HSE06 hybrid DFT predicts that ISe4SnTl3Zr [P2_1, no. 4] has a theoretical lowest direct bandgap of 1.97 eV and a theoretical fundamental gap including spin–orbit effects of 1.61 eV.
HSE06 hybrid DFT gives CaNbO4Ta [Pmc2_1, no. 26] a theoretical lowest direct bandgap of 2.47 eV.